Computed values

sodium nickel fluoride NaNiF2 in P4/mmm
functional: DFT (r2SCAN)
enthalpy of formation: -2.01 eV per atom

thallium copper nickel fluoride TlCuNiF6 in F-43m
functional: r²SCAN+U
crystal density: 6.04 g/cc
energy above the lowest-energy combination of other phases: 117 meV/atom
N(EF): 0.40 per eV per atom

cobalt nickel boride Co3NiB2 in Fmm2
functional: DFT (r2SCAN)
shear modulus: 133.5 GPa
Young's modulus E: 343 GPa

potassium molybdenum fluoride KMoF4 in C2/c
functional: hybrid DFT (HSE06)
calculated VBM–CBM gap: 3.67 eV

vanadium aluminum boride V5Al2B4 in Immm
functional: DFT (r2SCAN)
shear modulus: 151 GPa
Young's modulus E: 359 GPa

MnFeCo intermetallic in Pnma
functional: DFT (r2SCAN)
enthalpy of formation: 0.01 eV per atom

magnesium niobium oxide Mg3Nb6O11 in P-3m1
functional: DFT (r2SCAN)
bulk modulus B0: 197 GPa

zirconium(II) bromide in P-3m1
functional: DFT (PBE)
net magnetic moment μ: 0.00 μB/atom

thallium plutonium bromide Tl2PuBr6 in P-31m
functional: r²SCAN+rVV10
remark: the magnetic order is undecided
net magnetic moment μ: 0.00 μB/atom

CsMn2PO in I4mm
functional: r²SCAN+rVV10
maximum altermagnetic spin splitting: 0.79 eV
average altermagnetic spin splitting: 0.364 eV
altermagnetic (AM) stabilisation energy ΔE = min(E_non-AM) − min(EAM): 0.0 meV per magnetic atom

potassium vanadium oxide KV2O4 in Immm
functional: r²SCAN+U
volume per atom: 12.2 Å³/atom

K2CuIO6 in Fm-3m
functional: DFT (r2SCAN)
crystal density: 4.94 g/cc
energy above the lowest-energy combination of other phases: 161 meV/atom
cohesive energy: 3.21 eV per atom
N(EF): 0.43 per eV per atom

YH3 in Fm-3m
functional: DFT (PBE)
enthalpy of formation: -0.54 eV per atom
lab value: YH3 (P-3c1): formation enthalpy = -64 kcal/mol, or -0.694 eV/atom (298.15 K)

cesium tantalum arsenide CsTaAs2 in C2/c
functional: r²SCAN+rVV10
crystal density: 5.37 g/cc
energy above the lowest-energy combination of other phases: 256 meV/atom
cohesive energy: 4.19 eV per atom
N(EF): 0.00 per eV per atom

PdTeI in P42/mmc
functional: rev-vdW-DF2
enthalpy of formation: -0.30 eV per atom

cesium titanium aluminum arsenide Cs2TiAl2As4 in P42/mcm
functional: r²SCAN+rVV10
bulk modulus B0: 34 GPa